DFT results

Task: estimate the r2SCAN meta-GGA result for Y₂MgCo₂ (P4/mbm, #127).
Answer: states at the Fermi level per eV per atom of its element (Y 4d) 0.64 and states at the Fermi level per eV per atom of its element (Co 3d) 0.60

Task: estimate the r2SCAN meta-GGA result for CaY₅Ru₄ (P4/mmm, #123).
Answer: states at the Fermi level per eV per atom of its element (Ca 3d) 0.50, states at the Fermi level per eV per atom of its element (Y 4d) 0.44 and states at the Fermi level per eV per atom of its element (Ru 4d) 0.42

Task: estimate the r2SCAN meta-GGA result for Sr₃Pd₅Al₆ (Pmmn, #59).
Answer: states at the Fermi level per eV per atom of its element (Sr 4d) 0.41, states at the Fermi level per eV per atom of its element (Pd 4d) 0.21 and states at the Fermi level per eV per atom of its element (Al 3p) 0.58

Q: What does r2SCAN meta-GGA give for Ba₂SrGa₂Al₃ (P6₃/mmc, #194)?
A: The states at the Fermi level per eV per atom of its element (Ba 5d) is 0.56, the states at the Fermi level per eV per atom of its element (Sr 4d) is 0.16, the states at the Fermi level per eV per atom of its element (Ga 4s) is 0.023, the states at the Fermi level per eV per atom of its element (Ga 4p) is 0.52 and the states at the Fermi level per eV per atom of its element (Al 3p) is 0.35.

Task: estimate the r2SCAN meta-GGA result for Ta₆VW (Cmmm, #65).
Answer: states at the Fermi level per eV per atom of its element (Ta 5d) 0.85, states at the Fermi level per eV per atom of its element (V 3d) 0.96 and states at the Fermi level per eV per atom of its element (W 5d) 0.66

Q: What does r2SCAN meta-GGA give for Nb5Ru10AlB4 (P4/m)?
A: The states at the Fermi level per eV per atom of its element (Nb 4d) is 0.44, the states at the Fermi level per eV per atom of its element (Ru 4d) is 0.27, the states at the Fermi level per eV per atom of its element (Al 3p) is 0.073 and the states at the Fermi level per eV per atom of its element (B 2p) is 0.067.

Q: What does r2SCAN meta-GGA give for Am₄Cm₆O₁₉ (Cm, #8)?
A: The states at the Fermi level per eV per atom of its element (Am 6d) is 0.016, the states at the Fermi level per eV per atom of its element (Am 5f) is 0.63, the states at the Fermi level per eV per atom of its element (Cm 6d) is 0.019, the states at the Fermi level per eV per atom of its element (Cm 5f) is 0.47 and the states at the Fermi level per eV per atom of its element (O 2p) is 0.20.

Task: estimate the r2SCAN+rVV10 result for La₅Bi₃ (P6₃/mcm, #193).
Answer: states at the Fermi level per eV per atom of its element (La 5d) 0.97, states at the Fermi level per eV per atom of its element (La 4f) 0.082, states at the Fermi level per eV per atom of its element (Bi 6s) 0.005 and states at the Fermi level per eV per atom of its element (Bi 6p) 0.069